ordered Mg₀.₅Zn₀.₅La₂Ag (No. 166)
functional: DFT-r2SCAN
mean density of states in a window of roughly ±0.2 eV centred on EF: 1.033 states/eV per atom

Ce₂Rh₃Al (No. 166)
functional: MACE-MPA-0 (machine-learned potential)
shear modulus (VRH average): 40.10 GPa
E_VRH: 108.5 GPa
stiffness matrix element C11: 196.6 GPa
stiffness matrix element C12: 76.50 GPa
stiffness matrix element C13: 89.48 GPa
stiffness matrix element C33: 210.1 GPa

Sc8Te3Se9 (C2), +4.5% biaxial strain in the (010) plane
functional: DFT-r2SCAN
atomic volume: 27.4 Å³/atom

LaSc₄Ga₅ (No. 123)
functional: DFT-HSE06
calculated band gap Eg: 0.00 eV